{"formula": "reaction Ta((CH3)3CNH)N* → TaN* + (CH3)3CNH* on N-terminated ε-TaN(10-11)", "xc": "rev-vdW-DF2", "remark": "this method missed its lab check; an earlier saddle may be higher", "activation barrier from the adsorbed reactant [eV]": 0.87}
{"formula": "oxygen vacancy in amorphous In–Ga–Zn–O (In:Ga:Zn = 4:1:1)", "case": "174-atom sample no. 3, Fermi level at the conduction band minimum, against ½O2", "xc": "DD-PBE0", "remark": "a learned potential made the glass; not checked against measurements", "formation energy at the most stable site (charge +2) [eV]": 2.65, "formation energy at the most stable site (charge 0) [eV]": 2.67}
{"formula": "a free-standing (100) film of 5 cation layers cut from rock salt (Fm-3m) ZnO", "case": "bare", "xc": "r2SCAN+rVV10", "remark": "not checked against measurements", "mean cation Bader charge in cation layer 1 (counted from the surface, mean of both faces) [e]": 1.30, "mean cation Bader charge in cation layer 2 (counted from the surface, mean of both faces) [e]": 1.31, "mean cation Bader charge in cation layer 3 (counted from the surface, mean of both faces) [e]": 1.32}
{"formula": "the second transition state in the aqueous cleavage of the Ge-O bond of Ge(OH)3-OSiH3 (a cluster model of SiGe's oxide) by water (helped by NH3)", "case": "3 further explicit waters, etchant at 1 mol/L, associative path; at this point: Ge-O breaks", "xc": "ωB97M-V/SMD//B3LYP-D4", "Ge-O Wiberg bond order (bond to the leaving group)": 0.16, "intrinsic atomic orbital charge on the central Ge [e]": 1.74, "intrinsic atomic orbital charge on the leaving O [e]": -1.04}
{"formula": "gas-phase ion-pair formation e⁻ + i-Si4H10 → SiH(SiH3)2⁻ + SiH3⁺ + e⁻", "xc": "CCSD(T)//ωB97X-D3(BJ)", "remark": "not checked against measurements", "thermochemical threshold energy at 0 K [eV]": 9.07}
{"formula": "isolated neutral Pd–Hf atom pair", "case": "lowest electronic state found", "xc": "scalar-relativistic r2SCAN", "energy of the next electron configuration found above the lowest (1.5 Å apart) [eV]": 0.24, "energy of the next electron configuration found above the lowest (1.6 Å apart) [eV]": 0.23, "energy of the next electron configuration found above the lowest (1.8 Å apart) [eV]": 0.22, "energy of the next electron configuration found above the lowest (2 Å apart) [eV]": 0.23, "energy of the next electron configuration found above the lowest (2.2 Å apart) [eV]": 0.61}
{"formula": "interstitial O in amorphous In-Zn oxide (In:Zn = 1:1)", "case": "at a site where it rests at charge 0 as a peroxide ion, with O bonded to Zn at 1.96 Å, In at 2.13 Å, and O bonded to Zn at 1.92 Å, In at 2.35 Å", "xc": "r2SCAN", "remark": "a learned potential made the glass; not checked against measurements, and a related check on crystals missed; a single hole may be bound too weakly; one site in one model; a lower form of another sort isn't counted", "transition level below conduction band (0/-1) [eV]": 0.46, "transition level below conduction band (-1/-2) [eV]": 0.77, "transition level above valence band (0/-1) [eV]": 0.33, "transition level above valence band (-1/-2) [eV]": 0.02}
{"formula": "bare ruthenium (0001) substrate", "case": "band of the Ru-N stretch of NH2 bonded to N and Ru (mixed with the skeletal bend at NH bonded to N and two Ru; one mode per cell) at the reacting site after the step N2H4 → NHNH2* + H* (N2H4 dissociates at a bond to H), 1.0 nm² cell", "xc": "rev-vdW-DF2", "remark": "not checked against measurements; the product may have lower forms", "infrared intensity (per cell, field normal to the surface) [km/mol]": 0.2}